Calculated properties

* Cu5AuSn2 (Amm2), neutral Sn-on-Cu antisite (site 3 of 3), 32-atom cell: r²SCAN D(E) averaged from about 0.4 eV below to about 0.4 eV above E_F 0.253 states/eV per atom